When Ag₄C₂S₅O (space group #1) is calculated with HSEsol (remark: doubtful: the cell and its end members may not have kept one structure), the enthalpy of mixing ΔH_mix from the P21/m end members Ag₂CO₃ and Ag₂CS₃ is -11.23 meV per atom.